electron-impact cracking of HfOI gas to HfO⁺ + I + 2e⁻ by CCSD(T)//ωB97X-D3(BJ) (remark: not checked against measurements) → E_th (thermochemical, 0 K) 10.48 eV
bare NiSi(010), in the setting Pnma, whose b is the shortest axis, surface Ni atom (bonded to 4 Si, and to F of the adsorbate; 0.1 Å above the adsorbate-free surface's top heavy atom) beside intact adsorbed WF6, coverage 0.89 per nm² by r2SCAN ΔSCF on r2SCAN+rVV10 geometries (remark: its lab check passed, but had no case like this; the thin slab distorts; the surface is metastable, as it has a lower form; partly dissociated, with a bond stretched by over 18%; at best metastable, as a reacted form is lower) → ΔBE(Ni 2p3/2) vs. the substrate peak -1.01 eV, initial-state contribution to the substrate-referenced nickel 2p3/2 binding-energy shift -0.94 eV, relaxation contribution to the Ni 2p3/2 chemical shift with respect to the substrate peak -0.07 eV
a-In–Ga–Zn–O with cation ratio In:Ga:Zn = 1:2:1, O atom (bonded to 1 In, 1 Ga and 1 Zn; 3.79 Å from the defect) at interstitial H (charge -1; as H on metal; nearest metals Ga at 1.6 Å, Zn at 2.1 Å, Ga at 2.7 Å, Ga at 3.1 Å and Ga at 3.2 Å) by HSE06 on r2SCAN geometries (remark: such values missed their lab check; a learned potential made the glass; usually not the lowest form at this charge; includes a lasting rearrangement of the glass) → ¹⁷O quadrupolar coupling constant C_Q 5.78 MHz
gaseous TeMe2⁺, doublet, cation of: dimethyltellurium by ωB97X-D3(BJ) → distance from central Te to ligand C 2.100 angstrom, C-Te-C bond angle 96 °
Mo(110), with half a layer of O in threefold hollows (2×1), O atom (in C2H5O; bonded to C, and to 3 Mo of the surface) of reacted Si(OEt)4 (split into C6H15O3Si (on Mo and O) and C2H5O (on Mo)), coverage 0.89 per nm² by RPBE ΔSCF on r2SCAN+rVV10 geometries (remark: its lab check passed, but had no case like this; other products may be lower) → O 1s core-level binding energy (CLBE, Fermi-level reference, aligned to one measured peak) 531.93 eV
Si(111), with one H on each top Si atom, reaction Si-H* + InMe3 → Si-InMe2* + CH4 (ligand exchange on a hydrogen-ended surface), 1.15 nm² cell by transition-state theory on HSE06-D3(BJ)//r2SCAN+rVV10 with a CCSD(T) cluster correction (remark: not checked against measurements) → log10 reaction rate (s⁻¹ per free site, from the gas, 1 Torr, 100 °C) -11.8, log10 reaction rate (s⁻¹ per free site, from the gas, 1 Torr, 200 °C) -9.2, log10 reaction rate (s⁻¹ per free site, from the gas, 1 Torr, 300 °C) -7.5, log10 reaction rate (s⁻¹ per free site, from the gas, 1 Torr, 400 °C) -6.3, log10(k_f/s⁻¹) at 100 °C starting from the adsorbed pre-reaction complex -6.8, log10(k_f/s⁻¹) at 200 °C starting from the adsorbed pre-reaction complex -2.9
fluorinated anatase TiO2(101), with 5.2 terminal F and 5.2 bridging F per nm², etch step *TiF2 + *O + HF(g) + H2O(g) → *TiF2-F + *O-H + H2O(g) (HF splitting its H-F bond over TiF2 and O, with H2O as the proton's relay), cell area 1.16 nm² by r2SCAN+rVV10 → zero-point energy correction to the co-adsorption energy of the reactant pair before reaction 0.17 eV, ΔE_ZPE for the reaction, from isolated reactants to isolated products 0.14 eV
NO adsorbed on hydroxylated α-cristobalite SiO₂(101) with 4.9 single Si–OH groups per nm², molecular adsorption, coverage 0.61 nm⁻² by r2SCAN+rVV10 → deformation energy of the surface 0.02 eV, molecular deformation energy on adsorption 0.00 eV, interaction energy (E_int) of the distorted fragments, adsorbate and surface -0.23 eV, nonlocal dispersion contribution to the adsorption energy -0.09 eV, ΔZPE of adsorption 0.02 eV, top harmonic vibrational wavenumber of the adsorbate 1964 cm^-1
4H-carborundum, complex of a missing Si atom and P at the Si position (v(Si)–P(Si)), 4H polytype, charge -2, spin 1/2, on the hexagonal site of Si and the quasi-cubic site of Si, about C1 symmetry, nucleus: P with 4 C at 1.70 to 1.85 Å, part of the defect, 3.73 Å from the atom with the most spin by DD-PBE0 on HSE06 geometries → spin density integrated over the atom's Voronoi cell 0.000 electrons
Mo(OH) on Si-terminated Mo₅Si₃(110) by rev-vdW-DF2 → total net Bader charge summed over the adsorbate atoms 0.15 e, ΔWF on adsorption, 1.01 nm² per adsorbate -0.11 eV, top harmonic vibrational frequency of the adsorbed species 3689 cm^-1
diamond (carbon), H interstitial (Hᵢ), charge +1, C1 but nearly C2 symmetry, local vibrational mode: the highest of 2, an asymmetric C-H-C stretch by PBEsol at r2SCAN's lattice (remark: rough, as the stretch pulls hard on its neighbours) → harmonic frequency calculated in the 96-atom host supercell with one k-point 2652 cm^-1
a-HfO₂ with a surface OH coverage of 6.7 per nm², reaction O-H* + HfCpCl3 → O-HfCl3* + CpH (HfCpCl3 = trichloro(cyclopentadienyl)hafnium) at a full inhibitor layer of bis(dimethylamino)dimethylsilane (bound by SiMe2(NMe2)2 + H* → SiC4H12N* + C2H7N; 1.7 per nm²), supercell area of 1.19 nm² by optB88-vdW//r2SCAN+rVV10 (remark: not checked against measurements; one patch of a glass that a learned potential made) → ΔE_TS (vs. separated reactants) 0.56 eV, activation energy from the adsorbed state 1.29 eV, change in transition-state energy due to the inhibitor (inhibited − uninhibited, most favorable site on each) 1.72 eV, ΔE_rxn (separated reactants → adsorbed products) -1.08 eV, E(separated products) − E(separated reactants) -0.37 eV
amorphous InGaZnO₄ (a-InGaZnO₄), O atom (bonded to 2 In, 1 Ga and 1 Zn at 1.84 to 2.35 Å), pristine structure from quench run 7 by LAK on r2SCAN geometries (remark: such values missed their lab check; a learned potential made the glass) → ¹⁷O quadrupolar coupling constant C_Q -2.44 MHz
Mg_In in free-standing monolayer InSe by r2SCAN+rVV10 (remark: a lower bound, as the guest's own compounds aren't counted; not checked against measurements) → E_form (neutral, In-rich, hcp Mg reservoir) 0.00 eV, E_form (neutral, Se-rich, hcp Mg reservoir) -1.20 eV
wurtzite-type Al₀.₇₅Sc₀.₂₅N containing O at 6.25% of anion sites and charge-balancing cation vacancies at 2.08% of cation sites, film orientation (0001), -1% biaxial strain, Al₃₅Sc₁₂N₄₅O₃ simulation cell, one quasi-random structure by r2SCAN+rVV10 → average Born dynamical charge of Al transverse to the c axis 2.60 e, mean Z*_∥(Al), parallel to c 2.70 e, average Born dynamical charge of Sc transverse to the c axis 3.02 e, mean Z*_∥(Sc), parallel to c 3.24 e, average Born dynamical charge of N transverse to the c axis -2.69 e, mean Z*_∥(N), parallel to c -2.77 e
Ni [Fm-3m], O migration by the interstitial mechanism, ferromagnetic, under 1 bar each of H2O and H2, as if the solution stayed dilute and no compound formed by RPBE + harmonic transition-state theory (remark: this method missed its lab check on diffusivities) → log10 permeability in atoms/(m·s) at 100 °C -29.0, log10 permeability in atoms/(m·s) at 400 °C -6.9, log10 permeability in atoms/(m·s) at 800 °C 3.5
dissociation equilibrium [Fe(NH₃)₂(H₂O)₄]²⁺ ⇄ H⁺ + [Fe(NH₃)₂(OH)(H₂O)₂]⁺ + H₂O in aqueous medium by PBE0-D3(BJ)/SMD//B3LYP-D4 with no outer waters and a literature proton hydration energy (remark: the same calculation in ωB97M-V/SMD missed its lab check; the method's mean absolute error on like measurements is 4.1 log units) → acid ionization constant (pK_a) at 25 °C 9.2
gas-phase oxidative addition Pt(acac)2 + H2O → PtH(acac)2(OH), acac: acetylacetonate by PW6B95-D3(BJ)//ωB97X-D3(BJ) (remark: the same calculation in ωB97M-V missed its lab check on transition metals' reaction enthalpies; a species has a lower, rearranged form) → Δ_rH(298 K) 114.0 kJ mol⁻¹
transfer of one fluorine atom from adsorbed Al(CH₃CH(CH₂)CH₃)F₂ to the Al/Co-terminated CoAl(110) surface leaving adsorbed Al(CH₃CH(CH₂)CH₃)F by optB88-vdW//rev-vdW-DF2 (remark: this method puts whole depositions too far uphill) → reaction energy E_rxn, non-interacting separate adsorbates 0.68 eV
Y,Gd-codoped polar orthorhombic (Pca2_1) HfO₂ with Y on 3.12% and Gd on 3.12% of the cation sites and compensating vacancies on 1.56% of the O sites, zero stress, one Hf₃₀YGdO₆₃ SQS supercell, coherent switching path through the t-phase by HSE06 on r2SCAN+rVV10 geometries (remark: the tetragonal structure is distorted; 4f levels left out) → theoretical energy gap (at the transition state) 5.44 eV
wurtzite ZnO [P63mc], interstitial F, charge -1, no free-carrier scattering, 1e20 defects/cm³ by HSE06 (partly with r2SCAN force constants) + T-matrix and Boltzmann transport (remark: the same calculation in r2SCAN missed its lab check on dopants that give free carriers; the defect's scattering is probably a little low; the longest shear waves are probably too slow) → mean inverse phonon lifetime at 0.5 THz from defect-induced force-constant changes alone 0.027 ns⁻¹, mean inverse phonon lifetime at 1 THz from defect-induced force-constant changes alone 0.38 ns⁻¹
a-In–Ga–Zn–O with cation ratio In:Ga:Zn = 3:1:2, O atom (bonded to 2 In and 1 Zn at 1.94 to 2.18 Å), pristine structure from quench run 4 by HSE06 on r2SCAN geometries (remark: such values missed their lab check; a learned potential made the glass) → ¹⁷O quadrupolar coupling constant C_Q 2.62 MHz
unsupported (10-10) nanosheet of 6 cation layers taken from the wurtzite polymorph of AlN (P6_3mc), 2×1 lateral supercell (A = 31 Å²), top and bottom surfaces each carrying 1 H₂O by LDA on r2SCAN+rVV10 geometries (remark: not checked against measurements; sensitive to the arrangement of H) → absolute value of the vacuum-level discontinuity across the film 0.00 eV
gas-phase dissociative ionization e⁻ + MeCp → C5H4 (SMILES [C]1C=CC=C1) + CH3⁺ + 2 e⁻, parent molecule: methylcyclopentadienyl radical by ωB97M-V//ωB97X-D3(BJ) (remark: not checked against measurements) → E_th (thermochemical, 0 K) 14.28 eV
bare Cu(111) slab, reaction BuCHCH2 → C6H11* + H* (by C-H scission; BuCHCH2 = 1-hexene), 0.88 nm² supercell, gas pressure 10 Pa by transition-state theory on rev-vdW-DF2//r2SCAN+rVV10 (remark: this method missed its lab check on sticking probabilities) → Arrhenius activation energy referenced to the adsorbed state at 250 °C 0.82 eV, log10(k/s⁻¹) from the adsorbed state at 250 °C 4.8, log k_b (base 10, backward reaction, s⁻¹) at 250 °C 7.8, log10 γ (γ = reaction probability per collision) at 250 °C -6.9
Zr impurity at the (10-11) symmetric tilt boundary with [1-210] tilt axis in hexagonal close-packed Ru, 1 solute atom per 0.66 nm² by r2SCAN (remark: only its sign was checked against measurements) → Rice-Wang strengthening energy per solute atom (positive = strengthening, negative = embrittling), solute in its most stable site on either fracture surface -1.01 eV, areal change in separation energy caused by the solute, for the most favorable site on either fracture surface -0.25 J m-2
the gas-phase reaction [GaMe2(NEtMe)]2 → 2 GaMe2(NEtMe) by ωB97M(2)//PBE0-D3(BJ) (remark: not checked against measurements) → dissociation enthalpy (T = 298 K) 192.1 kJ mol⁻¹
elementary step *AlH₂(N(CH₃)₂) → *AlH₂ + *N(CH₃)₂ on the (110) surface of tungsten by harmonic transition-state theory on RPBE//rev-vdW-DF2 → log10 of the rate constant of the forward reaction in s⁻¹ at 200 °C 9.2, log10 of the rate constant of the forward reaction in s⁻¹ at 300 °C 10.0, log10 of the rate constant of the forward reaction in s⁻¹ at 400 °C 10.5, log₁₀(k_−1/s⁻¹), reverse step, per site with θ = 1 for each reacting adsorbate, T = 300 °C 8.2, base-10 logarithm of the reactive sticking coefficient at 300 °C 0.0
CN adlayer on the Si-terminated RhSi(011) surface (MnP-type structure, axes b < a < c), A = 1.58 nm² by r2SCAN+rVV10//rev-vdW-DF2 (remark: not checked against measurements; the surface itself rearranges; at best metastable in rev-vdW-DF2; may be far too high, as forms that rebuild the surface were set aside) → ΔE_f per adsorbate at θ = 12.6 nm⁻² (ref. CH₄(g), NH₃(g), H₂(g)) 3.65 eV
hafnium(IV) silicate [I4₁/amd], complex of the H interstitial and a Si antisite on the Hf site (Hᵢ–Si(Hf)), charge -1, C1 symmetry, local vibrational mode: the 3rd highest of 4, mostly of atoms other than the defect's H and Si, in a phonon gap by RPBE at r2SCAN's lattice (remark: its lab check passed, but had no case like this) → harmonic frequency ω 832 cm^-1
2H-tungsten(IV) selenide, Ti at the W position (Ti(W)), at the chemical-potential limit giving the lowest formation energy, Δμ(Ti) = -3.93 eV, Δμ(W) = -1.83 eV (elemental references) by r2SCAN+rVV10 with HSE06 band edges (remark: a lower state may be missing; not checked against measurements) → E_f(q = 0, E_F = E_VBM) 1.10 eV
ruthenium monoaluminide [Pm-3m], sulfur atoms randomly occupying aluminum lattice sites, defect-to-lattice-site ratio 2.8:100, corresponding to 6% of the aluminum positions by LDA on PBEsol geometries → N(E_F) 0.73 states/(eV atom)